Calculations on an O atom (bonded to 2 In and 1 Ga; 3.10 Å from the defect) at an O vacancy (charge 0; the missing O was bonded to 1 In, 1 Ga and 2 Zn; nearest metals Zn at 1.7 Å, Zn at 1.7 Å, Ga at 1.7 Å, In at 2.4 Å and In at 3.4 Å) in amorphous InGaZnO4 (cooled at 270 K/ps) with HSE06 on r²SCAN geometries (remark: such values missed their lab check; a learned potential made the glass; includes a lasting rearrangement of the glass) yield an electric quadrupole coupling constant C_Q of the O-17 nucleus of 4.92 MHz.